With r²SCAN+U, we obtain for Ni5MnO8 (C2/m) a ρ of 5.68 g cm⁻³ and a ΔE vs. competing phases of 38 meV atom⁻¹.
With DFT (r2SCAN), we obtain for BaPd2Sb2 (I4/mmm) (NSP calculation) a cell volume per atom of 25.0 Å^3/atom.
Calculations on LuAgCu4S4 (Pc) with hybrid DFT (HSE06) yield a magnetic moment of 0.00 μB per atom.
Calculations on NaPtCd2 (Fm-3m) with DFT (r2SCAN) yield a ρ of 9.87 g cm⁻³, an E_coh per atom of 2.53 eV per atom and a N(EF) of 0.33 per eV per atom.
Calculations on PbIrO3 (Fd-3m) with DFT-PBE yield a magnetic moment of 0.00 μB per atom.
With DFT-PBE, we obtain for SmRu2SiP (P4/mmm) (no spin) an E_f of -1.00 eV per atom.
With DFT (r2SCAN), we obtain for Hg4SeF6 (Fd-3m) an E_f of -1.38 eV per atom.
Calculations on Li5CuO3 (C2/m) with hybrid DFT (HSE06) yield a computed direct band gap of 3.42 eV.
Calculations on KMgH9C2O10 (P-1) with PBE0 yield a cell volume per atom of 9.4 Å^3/atom.
With DFT (r2SCAN), we obtain for Th2NiP2 (P63/mmc) an E_f of -1.49 eV per atom.
With hybrid DFT (HSE06), we obtain for U3Sb2N2 (I4/mmm) an E_f of -1.39 eV per atom.
Experimentally, TlF (Pbcm) has a density of 8.36 g/cm³ (293 K) and a cohesive energy of 582 kJ/mol (heats of formation). Calculations on thallium monofluoride (TlF) (P4/nmm) with DFT-PBE yield a ρ of 6.67 g cm⁻³, a ΔE vs. competing phases of -306 meV atom⁻¹ and an E_coh per atom of 3.32 eV per atom.
Calculations on KAgI2 (Pna21) with r²SCAN+rVV10 yield a ρ of 4.52 g cm⁻³, a ΔE vs. competing phases of 38 meV atom⁻¹ and an E_coh per atom of 2.69 eV per atom.
With rev-vdW-DF2, we obtain for Ge3TeCl4 (C2) a ρ of 3.60 g cm⁻³ and a ΔE vs. competing phases of 117 meV atom⁻¹.
In the lab, CrCl3 (phase not stated) shows a formation enthalpy of -133 kcal/mol (298 K). With DFT-PBE, we obtain for chromic chloride (CrCl3) (R-3) an E_f of -1.19 eV per atom.
Measurements on VO(OH) (Pnma) find a density of 4 g/cm³ (montroseite). Calculations on montroseite vanadium(III) oxide hydroxide with r²SCAN+rVV10 yield a ρ of 4.05 g cm⁻³, a ΔE vs. competing phases of 8 meV atom⁻¹, an E_coh per atom of 5.35 eV per atom and a N(EF) of 0.09 per eV per atom.
With r²SCAN+U+rVV10, we obtain for K2Mn5Cl12 (C2/m) a ρ of 2.75 g cm⁻³ and a ΔE vs. competing phases of 35 meV atom⁻¹.
With DFT (r2SCAN), we obtain for K2La2O2Br5 (I4/mmm) a cell volume per atom of 27.5 Å^3/atom.
With r²SCAN+rVV10, we obtain for AcPdSb (F-43m) an E_f of -1.14 eV per atom.
With r²SCAN+D4, we obtain for SiPH6I (Pmn21) a magnetic moment of 0.00 μB per atom.
With DFT (r2SCAN), we obtain for RbMnIO6 (P312) a largest local moment of 2.49 μB, a saturation magnetization of 0.00 T and a FM stabilisation energy against the most favourable competing order of -3 meV per magnetic atom.
With r²SCAN+U+rVV10, we obtain for Cs3Fe2Cl7F2 (C2) a ρ of 3.52 g cm⁻³.
With DFT (r2SCAN), we obtain for Ti2VSnB4 (P-6m2) an incompressibility of 199 GPa.
With r²SCAN+U+rVV10, we obtain for BaCrO3 (Cc) a computed band gap of 1.02 eV.